DFT results

| formula | space group | case | functional | remark | mean electron mass [m_e] |
|---|---|---|---|---|---|
| tetragonal W₃MoO₁₂ | I4mm | +2% biaxial strain in (110), no Poisson relaxation | PBEsol | doubtful | 0.23 |